Calculations on the (100) surface of Ga3Al2As5 [Imm2] (6.1 Å film) with LDA yield an IP of 5.23 eV.
Calculations on the (010) surface plane of BaPSe3 [P2_1/c, no. 14] (8.1 Å thick) with GGA-PBE yield an IP of 4.32 eV.
With PBE0@PBE, we obtain for the (100) surface plane of HfNNbO3 [P2_1, no. 4] (5.0 Å thick) an IP of 8.21 eV.
With HSE06+D3(BJ), we obtain for the (110) surface plane of B3 AlAs (6.1 Å thick) an IP of 5.81 eV. In the lab, AlAs (F-43m) shows an ionisation energy of 6 eV.
Calculations on the (11-20) surface plane of CdSeTeZn [R3m, no. 160] (4.3 Å thick) with GGA-PBE yield an IP of 5.58 eV.
With LDA, we obtain for the (010) surface of Al2B3P5 [Cm] (5.1 Å film) an IP of 5.21 eV.
Calculations on the (100) surface of LiLaTiO4 [P4/nmm] (9.4 Å film) with LDA yield an IP of 5.33 eV.
With GGA-PBEsol, we obtain for the (100) surface plane of GaNbO4 [I-4m2, no. 119] (3.8 Å thick) an IP of 7.91 eV.
Calculations on the (010) surface plane of O5Ta2 [Cmmm, no. 65] (19.5 Å thick) with PW91 yield an IP of 5.65 eV.
Calculations on the (11-20) surface of InGaAlAs3 [P3m1] (8.3 Å film) with r2SCAN+D3(BJ) yield an IP of 5.35 eV.
With GGA-PBEsol, we obtain for the (110) surface plane of PdSiTi [F-43m, no. 216] (10.3 Å thick) an IP of 4.21 eV.
With AM05, we obtain for the (010) surface plane of ordered Al0.5Ga0.5As [Cm, no. 8] (6.0 Å thick) an IP of 5.25 eV.
With HSE06@PBE, we obtain for the (10-10) surface of wurtzite AlP [P63mc] (16.7 Å film) an IP of 6.16 eV.
Calculations on the (11-20) surface plane of ordered AlP0.75As0.25 [R3m, no. 160] (5.9 Å thick) with HSE06 yield an IP of 5.97 eV.
Calculations on the (100) surface of tetragonal LaOCl [P4/nmm] (10.2 Å film) with GGA-PBEsol yield an IP of 5.54 eV.
Calculations on the (100) surface plane of Al2GaInN4 [I-4, no. 82] (9.1 Å thick) with HSEsol yield an IP of 5.32 eV.